- triclinic Sn2Pd2Ba (P-1): HSE06 hybrid DFT (remark: doubtful) volume 25.5 Å³ per atom